DFT results

Within rev-vdW-DF2, isolated iron adatom on an unsupported 2H-MoS<sub>2</sub> monolayer (remark: not checked against measurements) is found to have a binding energy of the free neutral atom to the sheet (positive if bound) of 2.29 eV.